Simulation summary

We ran PBE0-D3(BJ)//ωB97X-D3(BJ) on the gas-phase DEA pathway of ZnH(CF₃) with ZnH⁻ as the ionic fragment and CF₃ as the neutral fragment (remark: not checked against measurements) and found that its thermochemical threshold at 0 K is 2.19 eV. We ran B2GP-PLYP-D3(BJ)//ωB97X-D3(BJ) on the gas-phase dissociative ionization e⁻ + AlCl(NCO) → Al(NCO)⁺ + Cl + 2 e⁻ (remark: not checked against measurements) and found that its thermochemical threshold at 0 K is 12.07 eV. When the gas-phase dissociative electron attachment e⁻ + SiH(OEt)2 → SiH(OEt)⁻ + OEt is calculated with ωB97M-V//ωB97X-D3(BJ) (remark: not checked against measurements; a structure keeps a stray imaginary mode), the thermochemical threshold at 0 K is 2.84 eV. We ran ωB97M-V//ωB97X-D3(BJ) on the reaction Si₂H₅(NiPr₂)(g) + e⁻ → NiPr₂⁺(g, rearranged) + Si₂H₅(g) + 2e⁻ (parent molecule: (diisopropylamino)disilane) (remark: not checked against measurements) and found that its thermochemical threshold at 0 K is 8.77 eV. We ran r²SCAN-D4//ωB97X-D3(BJ) on the gas-phase dissociative ionization e⁻ + In(OiPr)3 → In(OiPr)2⁺ + OiPr + 2 e⁻ (remark: not checked against measurements) and found that its thermochemical threshold at 0 K is 9.74 eV. We ran PBE0-D3(BJ)//ωB97X-D3(BJ) on the gas-phase dissociative ionization e⁻ + SiMe2(OSiMe3) → SiMe(OSiMe3) + CH3⁺ + 2 e⁻ (remark: not checked against measurements) and found that its thermochemical threshold at 0 K is 12.44 eV. When the gas-phase ion-pair formation e⁻ + Mo(PhEt)(CO)3 → Mo(PhEt)(CO)2⁻ + CO⁺ + e⁻ (PhEt: ethylbenzene) is calculated with ωB97M-V//ωB97X-D3(BJ) (remark: not checked against measurements), the thermochemical threshold at 0 K is 15.28 eV. We ran PBE0-D3(BJ)//ωB97X-D3(BJ) on the RuCl + H⁻ channel of DEA to gaseous RuHCl (remark: not checked against measurements; a ground state's spin is unsure) and found that its thermochemical threshold at 0 K is 1.77 eV. When Ge–N bond scission on electron attachment to gas-phase GeN giving Ge⁻ and neutral N (parent molecule: germanium mononitride) is calculated with B2GP-PLYP-D3(BJ)//ωB97X-D3(BJ) (remark: not checked against measurements; spin-contaminated), the thermochemical threshold at 0 K is 2.15 eV. When the ReI₄ + I⁻ channel of DEA to gaseous ReI₅ is calculated with B2GP-PLYP-D3(BJ)//ωB97X-D3(BJ) (remark: not checked against measurements), the thermochemical threshold at 0 K is -1.05 eV. When the gas-phase dissociative ionization e⁻ + Co(tmeda) → Co⁺ + tmeda + 2 e⁻ (tmeda: tetramethylethylenediamine) is calculated with B2GP-PLYP-D3(BJ)//ωB97X-D3(BJ) (remark: not checked against measurements; a ground state's spin is unsure; an electronic state is unsure), the thermochemical threshold at 0 K is 8.06 eV. When the gas-phase ion-pair formation e⁻ + Ge(CH2tBu)Cl3 → GeCl3⁻ + CH2tBu⁺ (rearranged) + e⁻ is calculated with PBE0-D3(BJ)//ωB97X-D3(BJ) (remark: not checked against measurements), the thermochemical threshold at 0 K is 5.84 eV.